{"compound": "dissociation of Ru(acac)2* into Ru(CH3C(O)CHC(CH2)O)(acac)* and H* on the Ru(10-11) surface", "system": "acac: acetylacetonate", "method": "RPBE//rev-vdW-DF2", "activation barrier from the adsorbed reactant [eV]": 0.41}
{"compound": "Mo(111)-mediated dissociation MoO(N(CH3)2)_ad → Mo(N(CH3)2)_ad + O_ad", "method": "RPBE//rev-vdW-DF2", "activation barrier from the adsorbed reactant [eV]": 0.88}